Simulation summary

## InN [Pm-3n], (110) surface
band alignment in G0W0 (on r2SCAN's bands) results
IP (G0W0): 5.90 eV
G0W0 electron affinity of the most stable surface: 5.20 eV
experiment: InN (P63mc): electron affinity 5.8 eV (approximate value)

## Ni3Cr2Te4 [P4_2/m]
DFT-r2SCAN results
K_0: 54 GPa

## thallium tetrachlorozincate [Pnma]
DFT-HSE06 results
calculated band gap: 5.01 eV

## IrInSn(331) slab [F-43m]
r2SCAN+rVV10 results
surface energy per unit area: 1.24 J m⁻²

## Si9O4N7(001) slab [P2_1]
DFT-r2SCAN results
ionisation energy: 5.25 eV

## Tl2GeO3 [P-1], (100) surface
DFT-r2SCAN results
surface energy per unit area: 0.23 J m⁻²

## BaPbHf2O6(211) slab [Fm-3m]
DFT-r2SCAN results
surface energy per unit area: 1.34 J m⁻²

## PaCo3B2 [P6/mmm]
DFT-r2SCAN results
crystallographic density D_x: 11.02 g/cm³
ΔE vs. competing phases: -34 meV per atom
cohesive energy (E_coh): 5.92 eV atom⁻¹
density of states at the Fermi level: 0.40 per eV per atom

## AuInO2 [R-3m]
the study of doping limits (r2SCAN+rVV10, against HSE06's band edges) results
n-type dopability limit below the conduction-band minimum (CBM): -0.21 eV

## Cd3Zn(SH)SeS2Cl(001) slab [P2_1/m]
HSE06, as a correction to r2SCAN+rVV10 results
remark: about 1.1 eV more on a face of like energy
HSE06 ionization potential of the most stable surface: 6.24 eV
HSE06 electron affinity: 3.82 eV

## BaBi6O4(PO4)4(001) slab [P-1]
DFT-r2SCAN results
E_vac − E_CBM (semilocal DFT): 2.08 eV
semilocal ionization energy: 6.15 eV

## galena (lead(II) sulfide)
vdW-DF3-opt2 results
net magnetic moment μ: 0.00 μB/atom